First-principles data

Sr2La2Sc6Ru2Sn4N (space group P4/mmm); DFT (r2SCAN); density: 5.57 g/cm³; cohesive energy: 4.80 eV/atom; states at Fermi level: 0.313 per eV per atom